Q: What does RPBE give for manganese substituting for copper at the metastable Σ5 (310)[001] symmetric tilt GB in θ-CuAl2 (one solute atom per 0.91 nm²) (remark: not checked against measurements)?
A: The segregation energy from a substitutional site in bulk CuAl2 (negative if bound) (most stable site) is -0.11 eV.